At the PBEsol+DMFT level, Ti2AlN MAX phase (under biaxial strain of -1% in the (0001) plane) shows a largest persistent d-electron local moment in the paramagnet of 0.099 μB, a highest instantaneous on-site magnetic moment of the d electrons of 1.552 μB and a quasiparticle mass renormalization of 1.160.
According to PBEsol+DMFT, ordered Ta0.5Nb0.5N [P31m, No. 157] has a largest persistent d-electron local moment in the paramagnet of 0.021 μB, a highest instantaneous on-site magnetic moment of the d electrons of 1.630 μB and a quasiparticle mass renormalization of 1.036.